DFT results

When the band of the bend of GeH bonded to Ge and two Si (2 modes per cell) at the reacting site after the step SnH4(g) → SnH3* + H* (at the two atoms of one dimer (bare Ge and bare Ge)) on Si(001)-(2×1) slab with the remaining surface sites passivated by hydrogen (simulation cell of 2.4 nm²) is calculated with r²SCAN+rVV10 (remark: the product may have lower forms), the harmonic vibrational frequency (intensity-weighted average) is 566 cm-1 and the harmonic frequency with H replaced by D is 404 cm-1.